Q: What does rigid-ion Morse (force field) give for α-LiAlO$_{2}$ ([1$\bar{1}$00] axis strained uniaxially by +2.4%)?
A: The lowest q = 0 optical phonon frequency ν$_{opt}$ (minus sign if imaginary) is 269.9 1/cm.

Q: What does DFT (PBEsol) give for In4NPSb2 (R3m) (at 1 GPa)?
A: The electronic DOS in a window of about ±0.2 eV centered on the Fermi energy is 0.176 states/eV per atom.

Task: estimate the DFT-LDA result for WN (P-6m2) (on the lattice of TaN).
Answer: electronic DOS in a window of about ±0.2 eV centered on the Fermi energy 0.506 states/eV per atom and average Fermi velocity 7.003 10⁵ m/s

Task: estimate the DFT-LDA result for CdZnO$_{2}$ (No. 156) ((0001) in-plane biaxial strain of +0.75%).
Answer: volume 13.5 Å^3/atom

Q: What does DFT (PBEsol) give for PtPdSi (No. 194)?
A: The volume is 14.1 Å^3/atom.

Task: estimate the DFT (PBEsol) result for AuBiF4 (Cmmm).
Answer: enthalpy of formation -1.50 eV/atom

Task: estimate the PET-OMAD-S (machine-learned potential) result for delafossite CuRhO2 (R-3m) (remark: without LO-TO splitting).
Answer: ω$_{max}$(Γ) 695 1/cm

Q: What does DFT (PBE) give for ScAg$_{2}$ (No. 139)?
A: The lowest q = 0 optical phonon frequency ν$_{opt}$ (minus sign if imaginary) is 119.4 1/cm.

Experiment gives AgGaTe2 (I-42d) a formation enthalpy of -140.2 kJ/mol, or -0.3633 eV/atom.
Task: estimate the PBE+D3(BJ) result for chalcopyrite AgGaTe$_{2}$ (remark: doubtful: it includes the strain energy of another functional's geometry).
Answer: enthalpy of formation -0.19 eV/atom

Q: What does DFT (PBEsol) give for Ti6ZnSn (P-6m2) (+1% biaxial strain in the (11-20) plane, other dimensions held)?
A: The strain-induced change in total energy is 2.234 meV/atom and the ⟨σ$_{∥}$⟩ (tension positive) is 2.740 GPa.

Task: estimate the DFT (PBE) result for a free-standing 2D crystal of SbAsSe$_{2}$Te (remark: doubtful).
Answer: VBM depth below vacuum 5.44 eV

Task: estimate the DFT (PBE) result for Nb2C (P-3m1) (-0.75% uniaxial strain along [11-20]).
Answer: average transverse strain 0.230 %

Task: estimate the PET-OMat-S (machine-learned potential) result for SnPbGe$_{2}$ (No. 160).
Answer: arithmetic mean of the Voigt and Reuss shear moduli 22.46 GPa, aggregate Young's modulus Y (VRH) 56.79 GPa, C11 74.87 GPa, C12 25.53 GPa, C13 20.35 GPa and C33 79.37 GPa

Task: estimate the DFT (PBEsol) result for Li₂HgGeO₄ (No. 20) (under uniaxial strain of +3% in the [010] direction).
Answer: strain-induced change in total energy 2.732 meV/atom and uniaxial stress (tension positive) 2.420 GPa

Q: What does DFT-LDA give for NbMo$_{3}$Te$_{8}$ (No. 187) (remark: doubtful)?
A: The electronic DOS in a window of about ±0.4 eV centered on the Fermi energy is 0.279 states/eV per atom.

Task: estimate the Tersoff (force field) result for SiGe (No. 44) ((010) in-plane biaxial strain of -0.5%).
Answer: strain-induced change in total energy 0.641 meV/atom and ⟨σ$_{∥}$⟩ (tension positive) -0.974 GPa